Computed values

With r2SCAN, we obtain for a Ga atom (bonded to 4 O; 2.59 Å from the defect) at interstitial H (charge -1; as H on metal; nearest metals In at 2.0 Å, Ga at 2.1 Å, In at 2.2 Å, Ga at 2.6 Å and Ga at 3.0 Å) in amorphous oxide with a metal composition of In:Ga:Zn = 2:2:1 (remark: such values missed their lab check; a learned potential made the glass; usually not the lowest form at this charge) a ⁷¹Ga quadrupolar coupling constant C_Q of -18.5 MHz and an electric field gradient asymmetry parameter of 0.65.

Calculations on a Ga atom (bonded to 5 O; 3.18 Å from the defect) at an O vacancy (charge 0; the missing O was bonded to 1 In and 2 Ga; nearest metals Ga at 1.7 Å, Ga at 1.7 Å, In at 2.5 Å, In at 2.9 Å and Ga at 3.2 Å) in non-crystalline In-Ga oxide of metal composition In:Ga = 1:1 with HSE06 on r2SCAN geometries (remark: such values missed their lab check; a learned potential made the glass) yield a ⁷¹Ga quadrupolar coupling constant C_Q of 23.5 MHz.

Calculations on a Ga atom (bonded to 4 O; 2.62 Å from the defect) at interstitial H (charge -1; as H on metal; nearest metals Ga at 1.6 Å, Zn at 2.0 Å, Ga at 2.6 Å, Ga at 2.9 Å and Ga at 3.0 Å) in amorphous oxide with a metal composition of In:Ga:Zn = 1:3:2 with r2SCAN (remark: such values missed their lab check; a learned potential made the glass; usually not the lowest form at this charge) yield a ⁷¹Ga quadrupolar coupling constant C_Q of 11.1 MHz and an electric field gradient asymmetry parameter of 0.34.

With HSE06 on r2SCAN geometries, we obtain for a Ga atom (bonded to 4 O; 3.98 Å from the defect) at an O vacancy (charge +2; the missing O was bonded to 1 In and 2 Zn; nearest metals Zn at 2.2 Å, In at 2.4 Å, Zn at 3.0 Å, Ga at 3.1 Å and Ga at 3.2 Å) in low-density amorphous InGaZnO4 (5.24 g/cm³) (remark: such values missed their lab check; a learned potential made the glass) a ⁷¹Ga quadrupolar coupling constant C_Q of -16.3 MHz.

Calculations on a Ga atom (bonded to 4 O; 3.40 Å from the defect) at interstitial H (charge -1; as a hydroxyl; nearest metals Ga at 2.4 Å, Ga at 2.5 Å, Ga at 2.5 Å, Ga at 2.6 Å and Ga at 2.9 Å) in Ga2O3 with an amorphous structure with r2SCAN (remark: such values missed their lab check; a learned potential made the glass; metals trap two of the electrons, and in HSE06 such forms are almost never as stable as charge +1) yield a ⁷¹Ga quadrupolar coupling constant C_Q of -19.5 MHz and an electric field gradient asymmetry parameter of 0.31.

Calculations on a Ga atom (bonded to 4 O at 1.81 to 1.90 Å) in amorphous In-Ga oxide (In:Ga = 1:5) (defect-free, quenched sample 1) with r2SCAN with semicore states (remark: such values missed their lab check; a learned potential made the glass) yield a ⁷¹Ga quadrupolar coupling constant C_Q of 23.3 MHz.

Calculations on a Ga atom (bonded to 4 O; 3.83 Å from the defect) at an O vacancy (charge 0; the missing O was bonded to 3 Ga; nearest metals Ga at 1.6 Å, Ga at 1.6 Å, Ga at 2.3 Å, Ga at 3.3 Å and Ga at 3.7 Å) in non-crystalline Ga-Zn oxide of metal composition Ga:Zn = 5:1 with r2SCAN (remark: such values missed their lab check; a learned potential made the glass) yield a ⁷¹Ga quadrupolar coupling constant C_Q of -15.4 MHz and an electric field gradient asymmetry parameter of 0.74.

Calculations on a Ga atom (bonded to 4 O; 3.80 Å from the defect) at an O vacancy holding one H (charge -1; as H on metal; the missing O was bonded to 1 Ga and 3 Zn; nearest metals Ga at 1.7 Å, Zn at 2.0 Å, Zn at 2.7 Å, Zn at 3.1 Å and Zn at 3.2 Å) in amorphous oxide with a metal composition of In:Ga:Zn = 1:3:6 with LAK on r2SCAN geometries (remark: such values missed their lab check; a learned potential made the glass; it may ionize in a larger cell; metals trap two of the electrons, and in HSE06 such forms are almost never as stable as charge +1) yield a ⁷¹Ga quadrupolar coupling constant C_Q of 14.9 MHz.

With LAK on r2SCAN geometries, we obtain for a Ga atom (bonded to 4 O at 1.80 to 1.89 Å) (the lower in coupling of 2 such) in non-crystalline In-Ga oxide of metal composition In:Ga = 2:1 (no defects, quench #1) (remark: such values missed their lab check; a learned potential made the glass; the sign means little, as η is near 1) a ⁷¹Ga quadrupolar coupling constant C_Q of 18.1 MHz.

Calculations on a Ga atom (bonded to 4 O at 1.82 to 1.90 Å) in amorphous In-Ga-Zn oxide (In:Ga:Zn = 1:1:4) (defect-free, quenched sample 4) with r2SCAN (remark: such values missed their lab check; a learned potential made the glass) yield a ⁷¹Ga quadrupolar coupling constant C_Q of -18.7 MHz and an electric field gradient asymmetry parameter of 0.30.

With HSE06 on r2SCAN geometries, we obtain for a Ga atom (bonded to 4 O; 3.34 Å from the defect) at an O vacancy holding two H (charge +2; as one H on metal and a hydroxyl; the missing O was bonded to 4 In; nearest metals In at 2.1 Å, In at 2.3 Å, In at 2.6 Å, In at 2.6 Å and In at 3.3 Å) in amorphous oxide with a metal composition of In:Ga:Zn = 4:2:3 (remark: such values missed their lab check; a learned potential made the glass) a ⁷¹Ga quadrupolar coupling constant C_Q of 20.9 MHz.